ordered ZnZr0.5Ti0.5 in P4mm
functional: r2SCAN
mass density: 6.582 g/cm^3
nearest-neighbor distance averaged over all atoms: 2.750 angstrom
a-axis length: 2.978 angstrom
c-axis lattice parameter: 7.678 angstrom
avg. NN distance at the Zn site (12 neighbors): 2.826 angstrom

AlCd2CuS4 in I-4
functional: B3PW91
calculated Eg (direct): 2.487 eV

In4As2NP in Cm, at 1 GPa
functional: PBEsol
calculated band-gap energy: 0.00 eV

MgZn4SSe4 in I-4m2, -1% uniaxial strain along [001]
functional: HSE06
calculated Eg (direct): 2.696 eV
total energy per atom referenced to zero strain: 0.340 meV atom⁻¹
σ_uniaxial (tensile > 0): -0.466 GPa

ZnIrTiMg in F-43m
functional: PBEsol
D(E) averaged from about 0.2 eV below to about 0.2 eV above EF: 0.766 states/eV per atom
mean magnitude of the group velocity on the Fermi surface: 3.126 10⁵ m/s
Voigt–Reuss–Hill shear modulus: 50.64 GPa
Hill Young's modulus EH: 136.3 GPa
C11: 179.8 GPa
C12: 130.7 GPa

RbPBr6 in C2/m
functional: HSE06
formation energy from the elements: -0.68 eV per atom

TlCs3F4 in R3m, +2% biaxial strain in the (0001) plane
functional: PET-MAD-S 1.6 (machine-learned potential)
minimum optical phonon frequency ω_min at the Γ point (imaginary modes negative): 27.71 cm⁻¹

ZnCd5SSe5 in R3, +0.5% biaxial strain in the (0001) plane
functional: PBEsol
total energy per atom referenced to zero strain: 0.377 meV atom⁻¹
mean in-plane stress σ∥ (positive = tensile): 0.455 GPa